YPd4Cu3 (space group P4/mmm) by r2SCAN meta-GGA → nearest neighbours (Pd–Cu) 2.60 Å, nearest neighbours (Y–Pd) 2.82 Å
SrGaGe3 (space group P21/m) by r2SCAN meta-GGA → nearest neighbours (Ge–Ge) 2.46 Å, nearest neighbours (Ga–Ge) 2.51 Å, nearest neighbours (Sr–Ge) 3.19 Å
NaUBr5 (space group C2/c) by r2SCAN+U → nearest neighbours (U–Br) 2.73 Å, nearest neighbours (Na–Br) 2.92 Å
C9H14BrN (space group P21) by r2SCAN+rVV10 → nearest neighbours (H–N) 1.03 Å, nearest neighbours (C–H) 1.08 Å, nearest neighbours (C–C) 1.39 Å, nearest neighbours (H–Br) 2.23 Å
Ba2ThS4 (space group Pbam) by r2SCAN+rVV10 → nearest neighbours (Th–S) 2.73 Å, nearest neighbours (Ba–S) 3.12 Å
Zr3Cu2Zn (space group Fd-3m) by r2SCAN meta-GGA → nearest neighbours (Cu–Zn) 2.55 Å, nearest neighbours (Zr–Cu) 2.87 Å
ZrNiAl (space group P-62c) by r2SCAN meta-GGA → nearest neighbours (Ni–Al) 2.43 Å, nearest neighbours (Zr–Ni) 2.70 Å
YSn3S6 (space group P21/m) by r2SCAN meta-GGA → nearest neighbours (Sn–S) 2.47 Å, nearest neighbours (Y–S) 2.79 Å
CsRb2H3 (space group P-3m1) by r2SCAN+rVV10 → nearest neighbours (Rb–H) 2.98 Å, nearest neighbours (Cs–H) 3.12 Å
Mg3AgIn (space group Pm-3m) by r2SCAN meta-GGA → nearest neighbours (Mg–Ag) 2.88 Å, nearest neighbours (Mg–In) 3.04 Å, nearest neighbours (Mg–Mg) 3.14 Å
YbPtIn4 (space group Cmcm) by r2SCAN meta-GGA → nearest neighbours (Pt–In) 2.72 Å, nearest neighbours (In–In) 3.02 Å, nearest neighbours (Yb–In) 3.19 Å
TlAuUSe3 (space group Cmcm) by r2SCAN+rVV10 → nearest neighbours (Au–Se) 2.55 Å, nearest neighbours (U–Se) 2.86 Å, nearest neighbours (Tl–Se) 3.35 Å
Na3MnF7 (space group Cm) by r2SCAN+U → nearest neighbours (Mn–F) 1.81 Å, nearest neighbours (Na–F) 2.08 Å
CaZrNi2As2 (space group P63/mmc) by r2SCAN meta-GGA → nearest neighbours (Ni–As) 2.29 Å, nearest neighbours (Zr–Ni) 2.82 Å, nearest neighbours (Ca–As) 3.08 Å
Ba2Mg4InSi3 (space group P-4m2) by r2SCAN meta-GGA → nearest neighbours (Mg–Si) 2.67 Å, nearest neighbours (Mg–In) 2.85 Å, nearest neighbours (Ba–Si) 3.55 Å
Pd4Bi (space group Imma) by r2SCAN meta-GGA → nearest neighbours (Pd–Pd) 2.67 Å, nearest neighbours (Pd–Bi) 2.81 Å